First-principles data

GGA-PBEsol gives rhombohedral ordered Sr0.8Ca0.2Te (R-3m) a hole effective mass mh* harmonically averaged over directions of 0.321 m_0.
GGA-PBEsol predicts that tetragonal BeCdSe4Ti (I-4) (remark: doubtful) has a hole effective mass mh* harmonically averaged over directions of 1.208 m_0.
r²SCAN+D3(BJ) predicts that orpiment (As2S3) has a hole effective mass mh* harmonically averaged over directions of 1.141 m_0.
r²SCAN predicts that monoclinic Ge2H6KTl (Pm) has a hole effective mass mh* harmonically averaged over directions of 1.175 m_0, a shear modulus (VRH average) of 5.22 GPa, a Young's modulus (Voigt–Reuss–Hill average) of 13.62 GPa, a polycrystalline Poisson's ratio ν (Hill average) of 0.305 and a polycrystalline longitudinal sound velocity of 2.204 km s⁻¹.
HSE06+D3(BJ) gives monoclinic C10H4F3NO2S (P2_1/c) (at 8 GPa) (remark: doubtful) a hole effective mass mh* harmonically averaged over directions of 4.171 m_0.
r²SCAN gives monoclinic AlBGaP3 (Cm) (on the lattice of GaAlBAs3) a hole effective mass mh* harmonically averaged over directions of 0.254 m_0, a shear modulus (VRH average) of 60.12 GPa, a Young's modulus (Voigt–Reuss–Hill average) of 134.9 GPa, a polycrystalline Poisson's ratio ν (Hill average) of 0.122 and a polycrystalline longitudinal sound velocity of 7.008 km s⁻¹.
LDA (VWN) gives beta-O7V2Zn2 (C2/m) (-4.5% biaxial strain in the (001) plane) a hole effective mass mh* harmonically averaged over directions of 2.312 m_0.
GGA-PBEsol gives monoclinic Cd3SSe6Zn4 (Cm) a hole effective mass mh* harmonically averaged over directions of 0.203 m_0.
GGA-PBEsol predicts that monoclinic GaNbO4 (C2/m) (-0.75% uniaxial strain along [100]) (remark: doubtful) has a hole effective mass mh* harmonically averaged over directions of 2.347 m_0.
r²SCAN gives rhombohedral Cd2InO6Sb (R3) (+2.25% uniaxial strain along [0001], other dimensions held) a hole effective mass mh* harmonically averaged over directions of 2.248 m_0, a strain energy of 3.425 meV per atom and a tension-positive uniaxial stress of 4.260 GPa.
LDA gives rhombohedral BiNaO6Ti2 (R3) (-1.2% biaxial strain in the (0001) plane) (remark: doubtful) a hole effective mass mh* harmonically averaged over directions of 2.268 m_0.
LDA predicts that trigonal CdCl6CsIn (P312) (remark: doubtful) has a hole effective mass mh* harmonically averaged over directions of 5.804 m_0.